DFT results

| compound | symmetry | system | functional | remark | result |
|---|---|---|---|---|---|
| FO₂Sb | Cc | antimony interstitial | HSE06 | - | transition level above valence band (+5/+3) 0.93 eV; transition level below conduction band (+5/+3) 2.31 eV; transition level above valence band (+3/+1) 2.59 eV; transition level below conduction band (+3/+1) 0.64 eV |
| α-Mg₂O₇V₂ | - | magnesium on the vanadium site, atomic position 4e: 0.36, 0.74, 0.03 | HSE06 | further charges may be stable | transition level above valence band (+2/+1) 1.56 eV; transition level below conduction band (+2/+1) 3.23 eV; transition level above valence band (+1/0) 3.10 eV; transition level below conduction band (+1/0) 1.68 eV; transition level above valence band (0/-1) 3.22 eV; transition level below conduction band (0/-1) 1.56 eV |